bare (0001) face of ruthenium, dicarbonyl(cyclopentadienyl)cobalt adsorbed on a full inhibitor layer of bis(dimethylamino)dimethylsilane (bound by SiMe2(NMe2)2 → SiC6H17N2* + ½ H2; 1.9 per nm²), less one molecule per cell,, 1.57 nm² supercell | r²SCAN+rVV10 | shortest adsorbate–surface C–Ru distance (C of the adsorbate, Ru of the surface): 2.07 Å | z-position of the precursor Co relative to the top heavy atom of the undisturbed layer: -2.4 Å | net charge of the adsorbed molecule by Bader charge analysis: -1.32 e